Computed values

[MACE-MPA-0 (machine-learned potential)] cubic Al3Mn5 (space group Im-3m, #229): average volume per atom = 12.6 Å³/atom
[PBEsol] orthorhombic MoCd3N4 (space group Pmn2_1, #31): average volume per atom = 14.9 Å³/atom
[SevenNet-l3i5 (machine-learned potential)] orthorhombic CuKS (space group Cmcm, #63): average volume per atom = 30.9 Å³/atom
[HSEsol] tetragonal Ga6Ba (space group P4/mmm, #123): average volume per atom = 21.5 Å³/atom
[PBEsol] triclinic Hg2AgI5 (space group P1, #1): average volume per atom = 41.1 Å³/atom
[vdW-DF2] orthorhombic Zn2SrO3 (space group Immm, #71), (001) in-plane biaxial strain of -4.5%: average volume per atom = 12.7 Å³/atom
[WC] tetragonal Al2CuPS2 (space group I-4m2, #119): average volume per atom = 19.2 Å³/atom
[r2SCAN] MgHfN2 (space group I41/amd), +3.6% uniaxial strain along [100]: average volume per atom = 11.3 Å³/atom